Compound  Symmetry  Case  Theory  Remark  Result
PbSnZn2S4  #160  -  SevenNet-l3i5 (machine-learned potential)  doubtful: it relaxed to a cell whose proportions differ from the given one's by over 8%  formation energy -0.48 eV/atom
Ni3AuInBi  #187  -  HISS+SOC  -  calculated band gap 0.00 eV
CsRbNiBr5  #44  in the CsRbNiCl5 lattice  HSE06  -  largest spin moment on one atom 1.094 μB
Al3In3Sb4As2  P3m1  -  PBEsol  -  bulk modulus 51 GPa
KLiTlSb  #160  -  MVS  -  hole mass (harmonic mean over directions) 0.449 m_e
Ti2Pt3S3Se7  P3m1  -  GFN1-xTB (tight binding)  doubtful: so small a gap may close between the k-points  calculated band gap 0.03 eV
Ti3MoRh2  #164  -  MACE-MPA-0 (machine-learned potential)  -  formation energy -0.63 eV/atom
NiB2SiO6  R-3  -  TPSS  doubtful: it includes the strain energy of another functional's geometry  formation energy -2.15 eV/atom